Formula; Symmetry; Case; Functional; Remark; Calculated band gap [eV]
orthorhombic TiCoSi; Pnma; under biaxial strain of -2.4% in the (001) plane; DFT-LDA; -; 0.00
Pt7Al; Fm-3m; at 6 GPa; GGA-PBEsol; -; 0.00
rhombohedral AcCd₂BiO₆; R3; -; HSE; -; 2.28
tetragonal SrZrSb; I4/mmm; under biaxial strain of +3.6% in the (001) plane; HSE; -; 0.00
Cd6S2SeTe3; Cm; -2% biaxial strain in the (001) plane; HSE; -; 1.21
hexagonal ScIn₃C₃; P6₃/mmc; -; HSE12s; -; 1.16
Sn3Hg3Se5Te; P3m1; -; HSE; -; 0.00
monoclinic InPS; C2/m; -; GW (G₀W₀@r²SCAN); -; 1.86
tetragonal In₄GeS₃; I4/mmm; under 0.5 GPa pressure; GGA-PBEsol; -; 0.00
PdGeTe3; C2/m; -; ωB97X; doubtful; 5.08
rhombohedral InGa₆As₆Sb; R3m; -; HSE; -; 0.34
MgSc2SiSe6; R-3; -; GW (G₀W₀@r²SCAN); -; 1.70